Computed values

[PET-OMat-S (machine-learned potential)] (001)-oriented CeAgSi₂ surface [Cmcm, No. 63], 8.3 Å thick layer: specific surface energy = 1.1 J/m^2
[PBEsol] SrSeO3 [P21/m], (001) surface, 6.2 Å film: ionization potential = 5.7 eV
[r2SCAN] (100)-oriented KNa₂VO₄ surface [I4̄2m, No. 121], 14.3 Å thick layer: CBM depth below vacuum = 2.6 eV
[r2SCAN] V₅Mo₇ [C2/m, No. 12]: computed band gap Eg = 0.0 eV
[PET-OMat-S (machine-learned potential)] (010)-oriented scandium(III) selenide surface [P2₁/m, No. 11], 7.6 Å thick layer: specific surface energy = 0.5 J/m^2
[r2SCAN] Sc₄BiAs₂ [P2₁/m, No. 11], Sb_Bi, 1 out of 4: density of electronic states g(E) within roughly 0.4 eV on either side of the Fermi level = 0.587 states/eV per atom
[HSE06] LaAg₂Al₂ [P4/nmm, No. 129], V_Ag× (5-fold site), 40-atom supercell: density of electronic states g(E) within roughly 0.4 eV on either side of the Fermi level = 0.481 states/eV per atom
[r2SCAN] (100)-oriented CaFeCoC₂ surface [I4̄m2, No. 119], 10.2 Å thick layer: specific surface energy = 2.2 J/m^2
[r2SCAN] (110)-oriented CrRh surface [P4/mmm, No. 123], 7.4 Å thick layer: mean NN distance = 2.610 Å, vertical distance between the film's topmost and bottommost nuclei = 6.278 Å, shortest interatomic distance = 2.605 Å
[LDA] TaNbP₂ [Pc, No. 7], O_P (next to 1 Nb and 5 Ta), 1 out of 16 (remark: doubtful: it includes the strain energy of another functional's geometry): substitutional energy = -0.5 eV
[r2SCAN] Ti3Pd5 [P4/mmm], Cr substituting for Ti (next to 10 Pd and 4 Ti), 1 in 12: density of electronic states g(E) within roughly 0.4 eV on either side of the Fermi level = 0.707 states/eV per atom, spin polarization P close to the Fermi level = -4.14 %, largest atomic spin magnetic moment = 3.437 μ_B
[r2SCAN] RbPbTlBr6 [P312]: electron band mass = 1.09 m₀
[LDA] Ta6W5Al [C2/m], Re substituting for W (site 3 of 3), 1 in 10: density of electronic states g(E) within roughly 0.4 eV on either side of the Fermi level = 0.604 states/eV per atom
[rMS-RPBEl] ScCoP [P31m, No. 157], V_P× (next to 6 Co and 3 Sc), 27-atom supercell: density of electronic states g(E) within roughly 0.4 eV on either side of the Fermi level = 0.294 states/eV per atom, spin polarization P close to the Fermi level = -7.16 %, total magnetization of the cell = 8.084 μ_B, largest atomic spin magnetic moment = 1.206 μ_B
[HSE06] (100)-oriented BeCdSn₂As₄ surface [I4̄, No. 82], 8.7 Å thick layer: mean NN distance = 2.439 Å, vertical distance between the film's topmost and bottommost nuclei = 8.213 Å, shortest interatomic distance = 2.253 Å
[AM05] (110)-oriented Pt₄AuCu surface [P4/mmm, No. 123], 7.8 Å thick layer (remark: doubtful): work function = 5.4 eV